Calculated properties

SrZn6Al4 (space group P-6m2, hexagonal) by r²SCAN => ε′(633 nm) -27, ε2 at 633 nm 33